First-principles data

β-trisilicon tetranitride(0001) surface, thickness t = 4.3 Å by HSE06@PBE → electron affinity χ 4.0 eV; vs observed: Si3N4 (amorphous): electron affinity 2.1 eV
Ag2IBr (space group P4/nmm) by PET-OMat-S (machine-learned potential) → mean atomic volume 27 Å³ per atom
In3GaP4 (space group Amm2) by GGA-PBEsol → a-axis lattice constant 4.076 Å, b-axis lattice constant 8.162 Å, unit-cell parameter c 11.55 Å, theoretical density 4.649 g/cm³, average nearest-neighbor distance 2.453 Å, average bond length from P to its 4 closest atoms 2.500 Å
rhombohedral lutetium orthoaluminate (LuAlO3) (space group R3c, No. 161) by GGA-PBE → a-axis lattice constant 5.235 Å, unit-cell parameter c 13.04 Å, theoretical density 8.049 g/cm³, average nearest-neighbor distance 1.949 Å, shortest nearest-neighbor distance 1.890 Å; vs observed: LuAlO3 (perovskite, Pnma): density 8.3 g/cm³ (single crystal, Ce-activated)
cubic perovskite potassium trifluoronickelate (space group Pm-3m, No. 221), point defect O_F, 16.7% O doping by HSE (remark: not the ground state; doubtful) → calculated largest spacing between adjacent energy levels near the Fermi level 1.928 eV; vs observed: undoped KNiF3 (cubic perovskite, Pm-3m): band gap 6.2 eV (approximate value)
cubic Hf6ZrInN8 (space group Fm-3m, No. 225) by TPSS → electronic density of states near the Fermi level (within about 0.4 eV) 0.295 states/eV per atom
orthorhombic barium diiodide(001) surface (space group Pnma, No. 62), thickness t = 16.3 Å by GGA-PBE → ionization potential 5.9 eV
triclinic GeSi5 (space group P-1, No. 2), neutral point defect Si_i, Si-rich limit, 24-atom supercell by PBE+rVV10L (remark: doubtful: it includes the strain energy of another functional's geometry) → formation energy 3.1 eV
monoclinic Al2Ga2P3As (space group Cm, No. 8) by GFN1-xTB (tight binding) → ΔE_mix vs. Cm Ga4P3As and Cm Al4P3As -41.63 meV per atom
orthorhombic WSeTe (space group Imm2, No. 44), freestanding sheet, 2-layer stack by LDA → electron affinity χ 4.0 eV
hexagonal tripotassium phosphide (K3P) (space group P63/mmc, No. 194), (0001)-oriented surface, thickness t = 14.6 Å by GGA-PBEsol → ionization potential 2.0 eV
orthorhombic Ga3AsSb2 (space group Imm2, No. 44) by r²SCAN → a-axis lattice constant 4.232 Å, b-axis lattice constant 12.68 Å, unit-cell parameter c 5.971 Å, theoretical density 5.467 g/cm³, average nearest-neighbor distance 2.527 Å, shortest nearest-neighbor distance 2.460 Å
zhangpeishanite (BaFCl), point defect I_Cl, 1 in every 8 substituted by B3LYP → calculated largest spacing between adjacent energy levels near the Fermi level 6.692 eV, calculated occupied-unoccupied gap 6.692 eV
monoclinic SnSSe (space group Cm, No. 8), freestanding sheet, layer count 1 by PBE+D3 (remark: doubtful) → electron affinity χ 5.2 eV
monoclinic SnSi4CGe4 (space group Cm, No. 8), neutral point defect V_Si (site 4 of 4), 30-atom simulation cell by GGA-PBEsol → average outward breathing displacement of the defect's nearest neighbours -0.501 Å, maximum host-atom displacement Δr_max 1.626 Å
beta-gallium monotelluride, freestanding sheet, 3-layer stack by LDA → electron affinity χ 4.4 eV